Co migration by the vacancy mechanism in Ta (Im-3m) (path: the lowest for long-range travel, on Ta's site, paired with a vacancy of Ta) was studied in DFT-PBEsol (remark: this method missed its lab check), where its minimum eigenvalue of ΔP_ij = P_ij(saddle) − ⟨P_ij(ground state)⟩, averaged over orientations, P being the elastic dipole tensor (positive for expansion) equals 2.4 eV, its second-largest eigenvalue of the migration dipole tensor P_sad − ⟨P_gs⟩, ground state averaged over its orientations, positive sign for dilation equals 2.4 eV and its largest principal value of the saddle-point elastic dipole tensor relative to the orientationally averaged ground-state dipole tensor (positive for lattice expansion) equals 5.1 eV.
Within optB88-vdW//rev-vdW-DF2, the reaction Ru(Me-amd)2(CO)2* → Ru(Me-amd)(CO)2* + Me-amd* on Ru(10-15) precovered with 17.7 Si per nm² (1.69 nm² cell, Me-amd: N,N'-dimethylacetamidinate) (remark: the same calculation in rev-vdW-DF2 missed its lab check on clean surfaces' barriers; the surface itself rearranges; the layer is metastable; DFT didn't follow the whole path) is found to have an E_a from the adsorbed reactant of 0.34 eV and a transition-state energy relative to the gas-phase reactant of -2.24 eV.